Calculated properties

Compound	Case	Theory	Remark	Mean tilt of the tails from the surface normal [degrees]
bare α-Al2O3(0001)	ordered monolayer of the phosphonic acid C10H6F17O3P (R-PO(OH)2 → RPO3H* + H*, R = 1H,1H,2H,2H-perfluorodecyl, H* on a surface anion), 3.41 molecules per nm², 2 per cell	rev-vdW-DF2	this kind of calculation missed its lab check; such tilts were far too large; protons moved, so the layer isn't quite the equation's product; includes a rearrangement of the surface	34
bare rutile TiO2(110)	ordered monolayer of the thiol C12H26S (R-SH → RS* + H*, R = dodecyl, H* on a surface anion), 3.49 molecules per square nanometre, with 2 in the computational cell	rev-vdW-DF2	this kind of calculation missed its lab check; sensitive to the slab's thickness; such tilts were far too large; protons moved, so the layer isn't quite the equation's product	54.5
bare Cu(100)	ordered monolayer of the phosphonic acid C8H19O3P (R-PO(OH)2 → RPO3H* + ½ H2, R = octyl), 4.51 molecules per nm², 2 per cell	rev-vdW-DF2	this kind of calculation missed its lab check; such tilts were far too large	38
(-111) face of bare monoclinic ZrO2	ordered monolayer of the carboxylic acid C13H26O2 (R-COOH → RCOO* + H*, R = dodecyl, H* on a surface anion), 4.51 molecules per square nanometre, with 2 in the computational cell	rev-vdW-DF2	this kind of calculation missed its lab check; such tilts were far too large	42.5
Si(100)-(2×1), with one H on each dimer atom	ordered monolayer of the alkene C12H7F17 (Si-H* + R-CH=CH2 → Si-CH2CH2R*, R = 1H,1H,2H,2H-perfluorodecyl), 2.26 molecules per nm², 2 per cell	rev-vdW-DF2	this kind of calculation missed its lab check; such tilts were far too large	55.5
bare (111)-oriented Cu2O surface	ordered monolayer of the amine C8H19N (R-NH2 → RNH2*, R = octyl), 4.84 molecules per square nanometre, with 3 in the computational cell	rev-vdW-DF2	this kind of calculation missed its lab check; such tilts were far too large; a non-stoichiometric surface may be more stable; not every molecule is bonded to the surface; includes a rearrangement of the surface	31
bare Mo(110) substrate	ordered monolayer of the amine C6H7N (R-NH2 → RNH2*, R = phenyl), 4.77 molecules per square nanometre, with 2 in the computational cell	rev-vdW-DF2	this kind of calculation missed its lab check; such tilts were far too large	34
bare monoclinic HfO2(001)	ordered monolayer of the phosphonic acid C10H6F17O3P (R-PO(OH)2 → RPO3H* + H*, R = 1H,1H,2H,2H-perfluorodecyl, H* on a surface anion), 2.53 molecules per nm², 2 per cell	rev-vdW-DF2	this kind of calculation missed its lab check; such tilts were far too large; protons moved, so the layer isn't quite the equation's product; includes a rearrangement of the surface	50.5
bare Pt(111) substrate	ordered monolayer of the thiol C18H38S (R-SH → RS* + ½ H2, R = octadecyl), 4.28 molecules per square nanometre, with 2 in the computational cell	rev-vdW-DF2	this kind of calculation missed its lab check; such tilts were far too large	41.5
bare Co(0001) substrate	ordered monolayer of the alcohol C4H10O (R-OH → RO* + ½ H2, R = butyl), 5.44 molecules per square nanometre, with 2 in the computational cell	rev-vdW-DF2	this kind of calculation missed its lab check; such tilts were far too large	28
α-quartz SiO2(0001) with 9.7 geminal silanols per nm²	ordered monolayer of the aminosilane C15H35NOSi (O-H* + R-SiMe2(NMe2) → O-SiMe2R* + HNMe2, R = 11-hydroxyundecyl), 1.95 molecules per nm², 2 per cell	rev-vdW-DF2	this kind of calculation missed its lab check; such tilts were far too large	66
bare W(110) substrate	ordered monolayer of the phosphonic acid C12H24F3O3P (R-PO(OH)2 → RPO3H* + ½ H2, R = 12,12,12-trifluorododecyl), 4.04 molecules per square nanometre, with 2 in the computational cell	rev-vdW-DF2	this kind of calculation missed its lab check; such tilts were far too large	41.5
bare Ag(111) substrate	ordered monolayer of the carboxylic acid C19H38O2 (R-COOH → RCOO* + ½ H2, R = octadecyl), 3.97 molecules per square nanometre, with 2 in the computational cell	rev-vdW-DF2	this kind of calculation missed its lab check; such tilts were far too large	49.5
(001) face of bare monoclinic WO3	ordered monolayer of the sulfonic acid C18H38O3S (R-SO3H → RSO3* + H*, R = octadecyl, H* on a surface anion), 3.69 molecules per square nanometre, with 2 in the computational cell	rev-vdW-DF2	this kind of calculation missed its lab check; such tilts were far too large	48
bare Ru(0001) substrate	ordered monolayer of the thiol C11H24S (R-SH → RS* + ½ H2, R = undecyl), 4.54 molecules per square nanometre, with 2 in the computational cell	rev-vdW-DF2	this kind of calculation missed its lab check; such tilts were far too large	40.5
bare Au(111) substrate	ordered monolayer of the thiol C4H10S (R-SH → RS* + ½ H2, R = butyl), 5.49 molecules per square nanometre, with 2 in the computational cell	rev-vdW-DF2	this kind of calculation missed its lab check; without the metal adatoms that real thiolates bind; such tilts were far too large; without the herringbone reconstruction	20.5
bare TiN(100)	ordered monolayer of the sulfonic acid C12H26O3S (R-SO3H → RSO3* + ½ H2, R = dodecyl), 4.48 molecules per nm², 2 per cell	rev-vdW-DF2	this kind of calculation missed its lab check; such tilts were far too large	40